[r2SCAN] trigonal Te in P3121: elastic Debye temperature θ_D = 139.8 K [observed: Debye temperature = 153 K (trigonal)]
[MACE-MPA-0+D3(BJ) (machine-learned potential)] ordered HfS1.75Se0.25 in P3m1, -0.75% biaxial strain in the (0001) plane: elastic strain energy = 1.367 meV/atom, mean biaxial stress (tension positive) = -1.358 GPa
[GW (G0W0@PBE)] LaYO3 in P-3m1, +3.6% biaxial strain in the (0001) plane: computed E_g^dir = 5.322 eV
[PBEsol] ordered Ga0.5Al0.5P0.875Sb0.125 in Pm (remark: doubtful): m_e* = 0.32 m_e
[LDA] Ag2HgSiO4 in Pc: computed VBM–CBM gap = 0.0 eV
[r2SCAN] ordered Y3Sc0.5In0.5N4 in R-3m: m_e* = 0.34 m_e
[WC] PbIn2Te4, 2D form, on the lattice of PbBi2Te4: computed VBM–CBM gap = 0.0 eV
[PBEsol] BaSrRu2O6 in Amm2 (remark: doubtful: it includes the strain energy of another functional's geometry): formation energy per atom = -1.8 eV per atom